Computed values

Within r2SCAN+rVV10, the non-polar Pbcn phase of HfO2 with 6.25% of the cations replaced by La and 6.25% by Nb (epitaxially strained to the (001) plane of the polar phase at 0% biaxial strain, in its own lowest-energy orientation, single Hf28La2Nb2O64 SQS) is found to have an effective coordination number of O of 2.8 and a mean bond length of O of 2.090 Å.

Within G0W0@ωB97X-D3(BJ)//ωB97X-D3(BJ), gaseous Zr(vinyl)Cl3 (name: trichloro(vinyl)zirconium) (remark: not checked against measurements) is found to have a binding energy of occupied level 13 (counted from the highest, with levels of like energy grouped) of 25.0 eV and a binding energy of occupied level 14 (counted from the highest, with levels of like energy grouped) of 38.3 eV.

Within TASK, near-interface O vacancy in GeO2/Ge(001) (2-coordinated site (all Ge) in amorphous GeO2, 0.4 Å away from interface 1) (remark: one site in one model; the same calculation in HSE06 missed its lab check) is found to have an effective correlation energy U (charge 0) of 1.78 eV and an effective correlation energy U (charge -1) of -0.55 eV.

Within r2SCAN+rVV10 with HSE06 band edges, an interstitial cobalt atom (Co_{i}) in ordered Ga0.5Al0.5Sb (P-4m2) (alloy with ordered site occupancies) (remark: a lower state may be missing; a further charge may be stable) is found to have a highest stable charge of 1 e and a lowest stable charge of 0.00 e.

Within RPBE, ideal, defect-free fcc Cu (tensile test along the (335) normal at 0 K with fixed in-plane lattice parameters and no shear, slip prevented by using the smallest cell, tension taken as positive) is found to have a normal stress (at 0% strain) of 0.0 GPa, a normal stress (at 3% strain) of 5.1 GPa, a normal stress (at 6% strain) of 9.1 GPa, a normal stress (at 9% strain) of 12.3 GPa, a normal stress (at 12% strain) of 14.7 GPa and a normal stress (at 15% strain) of 16.4 GPa.

an O vacancy near the interface of nitrided SiO2 on Si(001) (1.1 Å into the amorphous SiO2 from interface 1, at a site bonded to 2 Si, Fermi level at the VBM of Si, against O2 molecules) was studied in DFT (r2SCAN) (remark: one site in one model; not checked against measurements), where its formation energy (charge +2) equals 8.67 eV, its formation energy (charge +1) equals 8.09 eV and its formation energy (charge 0) equals 5.49 eV.

Within LAK on r2SCAN geometries, an O atom (neighbours Ga at 1.85 Å (which has 4 O), Zn at 1.91 Å (3 O), Zn at 1.99 Å (4 O); 3.46 Å from the defect) at an O vacancy holding one H (charge 0; as H on metal; the missing O was bonded to 4 Zn; nearest metals Zn at 1.9 Å, Zn at 1.9 Å, Zn at 2.2 Å, Zn at 2.7 Å and Zn at 2.9 Å) in non-crystalline Ga-Zn oxide of metal composition Ga:Zn = 1:5 (remark: a learned potential made the glass; it may ionize in a larger cell; this form is never the stable one in HSE06) is found to have a net s spin on the atom (in its PAW sphere) of 0.009 electrons and a net p spin on the atom (in its PAW sphere) of 0.074 electrons.

Ruthenium diffusing by the vacancy mechanism in titanium trialuminide (I4/mmm) (initial configuration Ru on Al site plus V(Al), ground-state pair has Ru shifted to the Ti site) was studied in RPBE on r2SCAN geometries (remark: not checked against measurements; the host rearranges differently round the pair and the lone vacancy), where its solute-vacancy binding energy (positive if they attract) equals 0.77 eV.

isolated Zr atom on a suspended pristine InSe monolayer (as adsorbed) was studied in r2SCAN+rVV10, where its Bader charge of Zr equals 0.98 e and its shortest Zr-Se distance equals 2.74 Å.

Within r2SCAN+rVV10, polar orthorhombic (Pca21) HfO2 with Tm on 12.5% of the cation sites and compensating vacancies on 3.12% of the O sites (stress-free, one quasi-random Hf28Tm4O62 cell, uniform polarization reversal with the polar and spacer layers swapping roles) (remark: this method missed its lab check; real films switch at far lower fields) is found to have an intrinsic coercive field from the path's steepest slope (forward) of 9.2 MV/cm and an intrinsic coercive field from the path's steepest slope (backward) of 4.4 MV/cm.

Si3H8* dissociation to SiH3SiH2* and SiH3* on the Si-terminated CoSi2(111) surface at a precoverage of 9.0 Cl nm⁻² (periodic surface cell of 1.12 square nanometres) was studied in optB88-vdW//rev-vdW-DF2 (remark: the same calculation in rev-vdW-DF2 missed its lab check on clean surfaces' barriers; the layer rearranges into a higher form than its reference, and a lower one may exist; an adsorbed state may be short-lived; the surface itself rearranges; may include a further rebuilding of the surface; only an estimate, as no saddle converged), where its reverse activation barrier from the separately adsorbed products equals 0.87 eV.

An ordered monolayer of the alkyne C12H5F17 (Ge-H* + R-C≡CH → Ge-CH=CHR*, R = 1H,1H,2H,2H-perfluorodecyl) on (111) face of Ge with one Ge–H bond per top-layer atom (areal density 2.41 nm⁻², 1-molecule supercell) was studied in rev-vdW-DF2 (remark: not checked against measurements), where its reaction energy per molecule (from the uncoated surface and the gas, negative if favourable) equals -2.41 eV and its reaction energy per area (from the uncoated surface and the gas, negative if favourable) equals -5.8 eV/nm².

Within DFT (PBEsol), a-Ti60W15N25 (quenched from the melt) (remark: a learned potential made the glass) is found to have a shortest distance from W to the nearest W of 2.48 Å, a shortest distance from W to the nearest N of 1.96 Å, a shortest distance from W to the nearest Ti of 2.42 Å, a shortest distance from N to the nearest N of 2.53 Å, a shortest distance from N to the nearest Ti of 1.92 Å and a shortest distance from Ti to the nearest Ti of 2.47 Å.

the gas-phase dissociative electron attachment e⁻ + NiF(iPr-amd) → NiF⁻ + iPr-amd (iPr-amd: N,N'-diisopropylacetamidinato) was studied in B2GP-PLYP-D3(BJ)//ωB97X-D3(BJ) (remark: not checked against measurements; a ground state's spin is unsure), where its thermochemical threshold energy at 0 K equals 2.72 eV.

An N atom (bonded to H and 2 C, and to Rh of the surface) of intact adsorbed HNEtMe on bare Rh(111) (coverage 1.01 per nm²) was studied in RPBE ΔSCF on r2SCAN+rVV10 geometries (remark: not checked against measurements), where its core-level N 1s binding-energy shift (relative to N bonded to H and 2 C in gaseous HNEtMe, after adding the adsorbate-free surface's work function) equals 0.10 eV.

Within rev-vdW-DF2, Fe_6 on monolayer h-BN (unreacted with the surface) (remark: the same calculation in r2SCAN+rVV10 missed its lab check) is found to have an energy of the heaped or upright form less the flat-lying form of -1.87 eV.